Calculated properties

PBEsol predicts that Be2HgCdS4 (space group P3m1) (+1.5% uniaxial deformation along [0001], cell otherwise fixed) (remark: doubtful) has a mean electronic relative permittivity of 6.958.